1. isolated neutral Rb–Re atom pair, screened-to-unscreened ratio of the internuclear potential, for the lowest state found: scalar-relativistic r2SCAN (remark: not checked against measurements) screening function of the repulsive pair potential at 0.35 Å 0.0825, screening function of the repulsive pair potential at 0.4 Å 0.0647, screening function of the repulsive pair potential at 0.45 Å 0.0514, screening function of the repulsive pair potential at 0.5 Å 0.0406, screening function of the repulsive pair potential at 0.6 Å 0.0256, screening function of the repulsive pair potential at 0.7 Å 0.0170
2. first transition state in the aqueous oxidation of the Si-Si bond of SiH(SiH3)(OH)-SiH3 (a cluster model of silicon) by HO2⁻, 3 further explicit waters, etchant at 1 mol/L, multistep oxidation; at this point: Si-O forms: ωB97M-V/SMD//B3LYP-D4 bond order (Wiberg) of the Si–Si linkage to the departing fragment 0.94, charge of the central Si in Knizia's intrinsic atomic orbital scheme 0.73 e, intrinsic atomic orbital (IAO) charge of the departing silicon 0.33 e, Wiberg bond index of the forming Si–O bond 0.18
3. gas-phase dissociative ionization e⁻ + Hdmamp → CH2NMe2 + (CH3)2COH⁺ + 2 e⁻, parent molecule: 1-dimethylamino-2-methyl-2-propanol: B2GP-PLYP-D3(BJ)//ωB97X-D3(BJ) (remark: this method's mean absolute error is over its lab check's limit) thermodynamic threshold energy at 0 K 9.24 eV
4. gas-phase ion-pair formation e⁻ + SiF4(NHMe2) → SiF3(NHMe2)⁺ + F⁻ + e⁻: ωB97M-V//ωB97X-D3(BJ) (remark: not checked against measurements) thermodynamic threshold energy at 0 K 8.47 eV
5. single Ru adatom at an A step (with a square microfacet), with Ta in every third site of its edge, of Ru(0001): transition-state theory on PBEsol (remark: the same calculation in r2SCAN+rVV10 missed its lab check on barriers; the added element's arrangement is assumed) k_terrace per path for hopping (T = 25 °C) 2.3 s⁻¹, k_terrace per path for hopping (T = 100 °C) 640 s⁻¹, k_terrace per path for hopping (T = 250 °C) 390000 s⁻¹, k_terrace per path for hopping (T = 400 °C) 1.4e+07 s⁻¹
6. polar orthorhombic (Pca21) Hf0.5Zr0.5O2 with Bi on 18.8% of the cation sites and compensating vacancies on 4.69% of the O sites, stress-free, one quasi-random Hf13Zr13Bi6O61 cell, single domain, axis 1 the long one and 3 along the polarization as counted from fluorite: r2SCAN+rVV10 (remark: not checked against measurements) stiffness tensor element c11 317 GPa, stiffness tensor element c22 302 GPa, stiffness tensor element c33 322 GPa, stiffness tensor element c23 127 GPa, stiffness tensor element c13 104 GPa, stiffness tensor element c12 141 GPa
7. amorphous InGaZnO4 of low density (5.53 g/cm³), Ga atom (bonded to 4 O; 3.37 Å from the defect) at an O vacancy (charge 0; the missing O was bonded to 1 In, 2 Ga and 1 Zn; nearest metals Ga at 1.7 Å, Zn at 1.8 Å, In at 2.4 Å, Ga at 2.5 Å and Ga at 3.4 Å): DFT (r2SCAN) (remark: not checked against measurements; a learned potential made the glass; with the core hole its sign may differ) Ga 1s BE shift (initial state only) vs. mean Ga BE of the defect-free film -0.16 eV, initial-state ΔBE(Ga 1s) vs. the same atom without the defect 0.05 eV
8. 5-layer stack of BN in Ab Ca Ab Ca Ab stacking, stacking written from the bottom layer up, anion sites capitalized: rev-vdW-DF2 with spin-orbit coupling (remark: not checked against measurements) CBM at M vs. vacuum (top surface) -1.607 eV, CBM weight on layer 1 from the bottom 7 %, CBM weight on layer 2 from the bottom 19 %, CBM weight on layer 3 from the bottom 48 %, CBM weight on layer 4 from the bottom 19 %, CBM weight on layer 5 from the bottom 7 %
9. sinoite (Si₂N₂O), point defect V(Si), overall spin moment 0 μB when the defect charge is -2, 1 μB when it is -3, metastable arrangement when it is -2: hybrid DFT (HSE06) charge-state transition level (-3/-2) referenced to the VBM 3.66 eV, charge-state transition level (-3/-2) under the CBM 2.94 eV
10. Mo(NH)(PF₃)₃* dissociation to MoN(PF₃)₃* and H* on the Mo/N termination of β-Mo₂N(001): harmonic transition-state theory on optB88-vdW//rev-vdW-DF2 (remark: the same calculation in rev-vdW-DF2 missed its lab check on barriers; the program warned about an electronic state) log₁₀(k_−1/s⁻¹), reverse step, per site with θ = 1 for each reacting adsorbate, T = 300 °C 5.6
11. first intermediate in the aqueous cleavage of the Ge-H bond of Ge(SiH3)2(OH)-H (a cluster model of SiGe) by OH⁻, 3 further explicit waters, etchant at 1 mol/L, associative path; at this point: adduct: ωB97M-V/SMD//B3LYP-D4 Wiberg index of the scissile Ge–H bond to the leaving group 0.93, charge of the central Ge in Knizia's intrinsic atomic orbital scheme 0.50 e, intrinsic atomic orbital (IAO) charge of the departing hydrogen -0.10 e
12. amorphous In-Ga oxide (In:Ga = 1:1), O atom (bonded to 2 In and 1 Ga; 3.21 Å from the defect) at an O vacancy (charge +2; the missing O was bonded to 2 In and 1 Ga; nearest metals Ga at 2.5 Å, In at 2.5 Å, In at 2.6 Å, Ga at 2.7 Å and In at 3.4 Å): HSE06 on r2SCAN geometries (remark: such values missed their lab check; a learned potential made the glass) ¹⁷O quadrupolar coupling constant C_Q 6.25 MHz
13. clean Si(001)-2×1, reaction N (adatom) + Si (top layer) → N (top layer) + Si (adatom) (an adatom's exchange into the top layer), 2.36 nm² cell: RPBE//r2SCAN+rVV10 (remark: not checked against measurements; a bare dimer is flat rather than buckled in some state) net energy change on reaction, ΔE 0.58 eV, reaction energy to the product at the most stable site found 0.26 eV
14. gas-phase reaction PbI4 → PbI3 + I: a collision-limit estimate on r2SCAN-D4//PBE0-D3(BJ) (remark: not checked against measurements) upper-limit estimate of log10(k∞ / s⁻¹) at T = 200 °C 2.8, upper-limit estimate of log10(k∞ / s⁻¹) at T = 300 °C 5.5, upper-limit estimate of log10(k∞ / s⁻¹) at T = 400 °C 7.3
15. MeCHO adsorbed on bare RuO2(110), intact molecule, surface coverage 0.85 nm^-2: r2SCAN+rVV10 (remark: this method missed its lab check; the slab's magnetism is unchecked; the slab's magnetism is probably much exaggerated) adsorbate binding energy Eb (more negative = stronger binding) -1.83 eV
16. dimethylaminosilane (DMAS) adsorbed on a bare Pt(111) slab, coverage 0.94 per nm², reacted: split into SiC2H6N (on Pt) and 3 × H (on Pt), 3 Si-H bonds opened: vdW-DF2 (remark: the same calculation in r2SCAN+rVV10 missed its lab check) adsorption energy with surface reaction, referenced to the gas-phase molecule (exothermic negative) -2.46 eV
17. rhombohedral YOF, point defect Hf(Y), under the most favourable growth conditions for the dopant, Δμ_Hf = -0.06 eV and Δμ_Y = -1.4 eV relative to the elemental phases: r2SCAN with HSE06 band edges (remark: not checked against measurements) defect formation energy at the valence band maximum (q = +1) -4.11 eV, defect formation energy at the valence band maximum (q = -1) 7.66 eV, defect formation energy at mid-gap -0.79 eV
18. amorphous In-Ga-Zn-O (In:Ga:Zn = 4:1:1), 10 non-hydroxyl O atoms (those within 4 Å of the defect) at interstitial H (charge -1; as a hydroxyl; nearest metals In at 2.4 Å, In at 2.5 Å, In at 2.8 Å, In at 2.9 Å and In at 2.9 Å): DFT (r2SCAN) (remark: not checked against measurements; a learned potential made the glass; it may ionize in a larger cell; metals trap two of the electrons, and in HSE06 such forms are almost never as stable as charge +1; includes a lasting rearrangement of the glass; without the cell's charged background, about 0.2 eV higher per unit of positive charge) site-averaged initial-state O 1s CLBE shift relative to the same sites without the defect 0.01 eV
19. gas-phase reaction HfCl3(NCO) → HfCl3 + NCO: a collision-limit estimate on ωB97M-V//PBE0-D3(BJ) (remark: not checked against measurements) upper-limit estimate of log10(k∞ / s⁻¹) at T = 200 °C -38.3, upper-limit estimate of log10(k∞ / s⁻¹) at T = 300 °C -28.4, upper-limit estimate of log10(k∞ / s⁻¹) at T = 400 °C -21.5
20. (0001)-oriented α-Al₂O₃ with its surface hydroxylated to 15.3 bridging OH per nm², Hf atom (bonded to 4 I, and to 3 O of the surface) of intact adsorbed HfI4, coverage 0.73 × 10¹⁴ cm⁻²: r2SCAN on r2SCAN+rVV10 geometries ground-state Bader charge of Hf 2.30 e, Bader charge on Hf in the core-hole state, including the charge of the hole 2.11 e, adsorbate's uptake of Bader electrons in response to core ionisation (overstates the charge transfer) 0.30
21. gas-phase reaction Li(dmap) + H2O → Li(OH) + Hdmap, dmap: 1-dimethylamino-2-propoxo: PBE0-D3(BJ) modulus of the imaginary harmonic frequency of the transition structure 560 cm-1, d(O-H) of the breaking bond in the transition state 1.195 Å, d(Li-O) of the breaking bond in the transition state 1.896 Å, O-H distance of the forming bond at the TS 1.221 Å, Li-O distance of the forming bond at the TS 1.835 Å
22. Ir in #225, Hᵢ migration, tunneling neglected: r2SCAN+rVV10 + harmonic transition-state theory on rescaled r2SCAN geometries and vibrations (remark: the same calculation in r2SCAN missed its lab check on activation energies) log₁₀ D (D in m²/s) at 100 °C -12.8, log₁₀ D (D in m²/s) at 400 °C -10.1, log₁₀ D (D in m²/s) at 800 °C -8.9, Arrhenius activation energy Ea of diffusion at 400 °C 0.44 eV, log10 D0 (D0 in m²/s, T = 400 °C) -6.8
23. P21/c Hf₀.₅Zr₀.₅O₂ co-doped with 6.25% La and 3.12% Ti on the cation sublattice, charge-compensated by vacancies on 1.56% of O sites, fully relaxed, single Zr₁₅Hf₁₄La₂TiO₆₃ SQS: DFT (r2SCAN) one third of the trace of the static dielectric tensor at fixed strain 20.1, minimum principal value of the static relative permittivity tensor at fixed strain 17.1, middle principal static relative permittivity at fixed strain 20.8, maximum principal value of the clamped static dielectric tensor (constant strain) 22.5
24. wurtzite AlN with In on 33.3% of the cation sites, stress-free, one quasi-random Al32In16N48 cell, single domain: DFT (PBEsol) (remark: the same calculation in r2SCAN+rVV10 missed its lab check) d33 5.9 pm/V, d31 -2.8 pm/V, d15 -4.9 pm/V, effective piezoelectric coefficient d33,f of a clamped film along c 4.14 pm/V
25. hydroxylated monoclinic HfO2(-111), with 2.3 terminal OH and 2.3 bridging OH per nm², C atom (in C6H16HfN2; bonded to 3 H and C; C-C 1.52 Å) of the adsorbed product of the step O-H* + O-Hf(NEtMe)3* → (O)2Hf(NEtMe)2* + HNEtMe (earlier: Hf(NEtMe)4 binds at O-H and loses NEtMe as HNEtMe), coverage 0.76 per nm²: HSE06 ΔSCF on r2SCAN+rVV10 geometries (remark: its lab check passed, but had no case like this; the product may have lower forms) C 1s binding energy (referenced to the vacuum level of the adsorbate-free surface, calibrated to one measured line) 290.00 eV
26. amorphous AlN, one H2 molecule, at one cell's lowest site, centred 2.36 Å from the nearest atom of the undisturbed glass, closest contact H to N 2.20 Å, at rest: r2SCAN+rVV10 (remark: a learned potential made the glass; for the intact gas, which may also react with the glass) ω_harm of the guest (highest mode, fixed host) 4200 cm-1, guest harm. vib. freq. (2nd highest, glass fixed) 780 cm-1, guest harm. vib. freq. (3rd highest, glass fixed) 710 cm-1, 4th highest harmonic eigenfrequency of the guest with the glass immobilised 610 cm-1, 5th highest harmonic eigenfrequency of the guest with the glass immobilised 480 cm-1, 6th highest harmonic eigenfrequency of the guest with the glass immobilised 340 cm-1
27. isolated neutral F–Ne atom pair, most stable electronic state found, E = 0 for the dissociated atoms: scalar-relativistic CCSD(T) (remark: not checked against measurements) interatomic potential at 1.3 Å 6.112 eV, interatomic potential at 1.4 Å 3.826 eV, interatomic potential at 1.5 Å 2.397 eV, interatomic potential at 1.6 Å 1.500 eV, interatomic potential at 1.8 Å 0.579 eV, interatomic potential at 2 Å 0.214 eV
28. clean TiN(100) surface, ordered monolayer of the phosphonic acid C6H7O3P (R-PO(OH)2 → RPO3H* + ½ H2, R = phenyl), 3.74 molecules/nm², 1 per cell: r2SCAN+rVV10 on rev-vdW-DF2 geometries (remark: not checked against measurements) monolayer formation energy per molecule from the uncoated substrate and the vapor (negative values favorable) -3.73 eV, bare-surface work function Φ0 2.79 eV
29. isolated neutral H–Ti atom pair, lowest state found, head-on (180° c.m. scattering), c.m. energies: scalar-relativistic Hartree-Fock (remark: not checked against measurements) distance of closest approach r0 at E = 1 eV 1.284 Å, distance of closest approach r0 at E = 3 eV 1.157 Å, distance of closest approach r0 at E = 10 eV 0.907 Å, distance of closest approach r0 at E = 30 eV 0.658 Å, distance of closest approach r0 at E = 100 eV 0.441 Å, distance of closest approach r0 at E = 300 eV 0.2796 Å
30. isolated neutral Li–Tc atom pair, different orbitals for different spins, lowest state found: scalar-relativistic r2SCAN excess of α over β electrons at an interatomic distance of 0.35 Å 2, excess of α over β electrons at an interatomic distance of 0.4 Å 2, excess of α over β electrons at an interatomic distance of 0.45 Å 2, excess of α over β electrons at an interatomic distance of 0.5 Å 2, excess of α over β electrons at an interatomic distance of 0.6 Å 2, excess of α over β electrons at an interatomic distance of 0.7 Å 2
31. gas-phase ion-pair formation e⁻ + Ru(allyl)Br(CO)3 → RuBr(CO)3⁻ + allyl⁺ + e⁻: ωB97M-V//ωB97X-D3(BJ) (remark: not checked against measurements) thermodynamic threshold energy at 0 K 7.96 eV
32. wurtzite AlN with O replacing N at the 180° domain wall on (11-20), IDB in the armchair configuration, defect charge q = +1, DW area of 107 Å² per defect: HSE06 on r2SCAN+rVV10 geometries (remark: not checked against measurements; uncorrected for its images' field, which can attract the wall) E_bind (defect–wall, positive when attractive) 0.114 eV, defect energy offset between the two domains, magnitude 0.000 eV